Computed values

Mo(C6H6)2-treated amorphous TiO2 (4.1 OH/nm², Mo(C6H6) adsorbed, C6H6 released), reaction Mo(C6H6)* + H2 → MoH(C6H6·H)*, 1.46 nm² surface unit cell by r2SCAN+rVV10 (remark: one patch of a glass that a learned potential made; the precursor's own reaction is doubtful; the product is barely a minimum; the reference surface relaxed to a lower form) => length of the H-C bond created by the reaction, measured in the product 1.27 angstrom, length of the Mo-H bond created by the reaction, measured in the product 1.75 angstrom
non-crystalline HfO2 (OH coverage 6.7 nm⁻²) carrying the Ru(chd)(CO)2* fragment of Ru(chd)(CO)3 → Ru(chd)(CO)2* + CO, reaction Ru(chd)(CO)2* + H2 → RuH(CO)2(chd·H)* (and then RuC8H10O2 leaves to the gas), 1.19 nm² surface unit cell by r2SCAN+rVV10 (remark: one patch of a glass that a learned potential made) => length of the H-C bond created by the reaction, measured in the product 1.17 angstrom, length of the Ru-H bond created by the reaction, measured in the product 1.62 angstrom
4H-SiC(0001), with one H on each top Si atom, reaction Si-H* + Mo(PhEt)2 → Si-Mo(PhEt)(PhEt·H)* (Mo(PhEt)2 = bis(ethylbenzene)molybdenum), 0.98 nm² cell by r2SCAN+rVV10 (remark: on the hexagonally stacked one of this polytype's two terraces; other bonds change too) => length of the H-C bond created by the reaction, measured in the product 1.24 angstrom, length of the Mo-Si bond created by the reaction, measured in the product 2.57 angstrom
hydroxylated monoclinic ZrO2(-111), with 4.5 bridging OH per nm², reaction O-H* + Ru(C6H6)(chd) → O-Ru(C6H6)(chd·H)* (Ru(C6H6)(chd) = (benzene)(1,3-cyclohexadiene)ruthenium), 1.33 nm² cell by r2SCAN+rVV10 => length of the H-C bond created by the reaction, measured in the product 1.09 angstrom, length of the Ru-O bond created by the reaction, measured in the product 2.29 angstrom